pseudomorphic Si0.5Ge0.5 on Si(001), Ge vacancy (charge 0; 2.1 Å into the Si0.5Ge0.5 from the interface; nearest its centre are Si at 2.0 Å, Si at 2.0 Å and Ge at 2.1 Å) in a stack / PBEsol on HSE06 geometries (remark: atoms' shifts narrowly missed their lab check; one small model of the interface) / defect-induced Si 2p core-level binding energy shift (initial-state approximation, mean of 2 atoms at 2.0 Å from the defect centre): 0.36 eV / defect-induced Ge 2p core-level binding energy shift (initial-state approximation, mean of 2 atoms at 2.1 Å from the defect centre): 0.06 eV / initial-state contribution to the defect-induced Si 2p binding-energy shift of an atom 3.5 Å from the defect's center: 0.32 eV / initial-state contribution to the defect-induced Ge 2p binding-energy shift of an atom 3.5 Å from the defect's center: 0.09 eV / initial-state contribution to the defect-induced Si 2p binding-energy shift of an atom 3.6 Å from the defect's center: 0.26 eV / initial-state contribution to the defect-induced Ge 2p binding-energy shift of an atom 3.6 Å from the defect's center: 0.10 eV
monoclinic HfO2(001) on amorphous SiO2, O vacancy (charge 0; 0.6 Å into the amorphous SiO2 from the interface; nearest its centre are Si at 1.3 Å, Hf at 1.9 Å and O at 2.1 Å) in a stack / PBEsol on HSE06 geometries (remark: atoms' shifts narrowly missed their lab check; one small model of the interface) / initial-state contribution to the defect-induced Si 2p binding-energy shift of an atom 1.3 Å from the defect's center: -0.56 eV / initial-state contribution to the defect-induced Hf 4f binding-energy shift of an atom 1.9 Å from the defect's center: 0.28 eV / initial-state contribution to the defect-induced O 1s binding-energy shift of an atom 2.1 Å from the defect's center: -0.10 eV / initial-state ΔBE(O 1s) due to the defect (single atom, 3rd highest ΔBE of 3 site types 2.6 Å from defect center): -0.17 eV / defect-induced ΔE_B(O 1s) (initial state, one atom 2.6 Å from the defect center, 2nd highest of 3 distinct values there): 0.09 eV / defect-induced chemical shift of the oxygen 1s binding energy (initial state, one atom, highest value among 3 environments at 2.6 Å from the defect centre): 0.19 eV
SiO₂ layer on the (110) surface of silicon, Si dangling bond (backed by two O and one Si) with Sb in place of the Si (charge 0; 1.7 Å into the amorphous SiO2 from the interface; nearest its centre are Sb at 0.0 Å, O at 1.9 Å and O at 1.9 Å) in a stack / PBEsol on HSE06 geometries (remark: atoms' shifts narrowly missed their lab check; one small model of the interface) / initial-state contribution to the defect-induced Si 2p binding-energy shift of an atom 3.6 Å from the defect's center: 0.01 eV / initial-state contribution to the defect-induced Si 2p binding-energy shift of an atom 3.7 Å from the defect's center: 0.00 eV / initial-state contribution to the defect-induced O 1s binding-energy shift of an atom 3.8 Å from the defect's center: 0.06 eV / initial-state contribution to the defect-induced Si 2p binding-energy shift of an atom 3.8 Å from the defect's center: 0.07 eV / defect-induced O 1s core-level binding energy shift (initial-state approximation, mean of 3 atoms at 4.0 Å from the defect centre): -0.07 eV / initial-state contribution to the defect-induced O 1s binding-energy shift of an atom 4.1 Å from the defect's center: 0.07 eV
HfO₂ layer on the (001) surface of silicon, Si vacancy (charge 0; 4.6 Å into the Si from the interface; nearest its centre are Si at 0.6 Å, Si at 2.0 Å and Si at 2.3 Å) in a stack / PBEsol on HSE06 geometries (remark: atoms' shifts narrowly missed their lab check; one small model of the interface; atoms move off their sites; the defect has rebonded away from its first site) / initial-state contribution to the defect-induced Si 2p binding-energy shift of an atom 0.6 Å from the defect's center: 0.75 eV / initial-state contribution to the defect-induced Si 2p binding-energy shift of an atom 2.0 Å from the defect's center: 0.26 eV / initial-state contribution to the defect-induced Si 2p binding-energy shift of an atom 2.3 Å from the defect's center: -0.14 eV / initial-state contribution to the defect-induced Si 2p binding-energy shift of an atom 2.4 Å from the defect's center: -0.08 eV / initial-state contribution to the defect-induced Si 2p binding-energy shift of an atom 3.2 Å from the defect's center: 0.55 eV / initial-state Si 2p core-level shift (CLS) in binding energy due to the defect for a single atom at 3.5 Å from its centre (lower in value of 2 inequivalent sites there): 0.18 eV
Si₃N₄ layer on the (001) surface of silicon, N vacancy (charge 0; spin moment 1 μB; 4.3 Å into the amorphous Si3N4 from the interface; nearest its centre are Si at 1.6 Å, Si at 1.7 Å and Si at 2.0 Å) in a stack / PBEsol on HSE06 geometries (remark: atoms' shifts narrowly missed their lab check; one small model of the interface) / initial-state contribution to the defect-induced Si 2p binding-energy shift of an atom 1.6 Å from the defect's center: 0.09 eV / initial-state contribution to the defect-induced Si 2p binding-energy shift of an atom 1.7 Å from the defect's center: 0.16 eV / initial-state contribution to the defect-induced Si 2p binding-energy shift of an atom 2.0 Å from the defect's center: -0.44 eV / defect-induced N 1s core-level binding energy shift (initial-state approximation, mean of 2 atoms at 2.7 Å from the defect centre): 0.21 eV / defect-induced N 1s core-level binding energy shift (initial-state approximation, mean of 2 atoms at 2.8 Å from the defect centre): 0.19 eV / initial-state N 1s core-level shift (CLS) in binding energy due to the defect for a single atom at 2.9 Å from its centre (lower in value of 2 inequivalent sites there): 0.10 eV
(001) silicon with HfO₂ over a nitrogen-containing SiO₂ interlayer, Si dangling bond (backed by two Si and one O) with added F (charge 0; 0.2 Å into the amorphous SiO2 from the Si/SiO2 interface at the channel's upper face; nearest its centre are F at 0.8 Å, Si at 0.8 Å and O at 2.0 Å) in a stack / PBEsol on HSE06 geometries (remark: atoms' shifts narrowly missed their lab check; one small model of the interface) / defect-induced Si 2p core-level binding energy shift (initial-state approximation, mean of 2 atoms at 4.3 Å from the defect centre): 0.03 eV / initial-state contribution to the defect-induced O 1s binding-energy shift of an atom 4.3 Å from the defect's center: -0.01 eV / initial-state contribution to the defect-induced Si 2p binding-energy shift of an atom 4.5 Å from the defect's center: -0.04 eV